{"compound": "InPbSi", "space_group": "P63/mmc", "system": "at 0.5 GPa", "method": "MACE-MPA-0 (machine-learned potential)", "volume [Å^3/atom]": 25.2}